formula	space group	method	remark	incompressibility [GPa]
monoclinic Sr6S5Te	C2/m	PET-OMAD-S (machine-learned potential)	-	49
hexagonal AgCa3	P-6m2	BEEF-vdW	-	20
trigonal K3ClI2	P-3m1	PBEsol	-	14
rhombohedral Ga4InAs2P3	R3m	MACE-MPA-0 (machine-learned potential)	-	70
trigonal SnGa2Au2	P-3m1	PET-OMat-S (machine-learned potential)	-	64
tetragonal Rb2Ca2SbBi	P4mm	SevenNet-0 (machine-learned potential)	doubtful: it relaxed to a cell whose proportions differ from the given one's by over 8%	17
orthorhombic Al3GaAsP2Sb	Amm2	PBEsol	-	71
Sc4O4I3Br	Cm	rVV10	-	38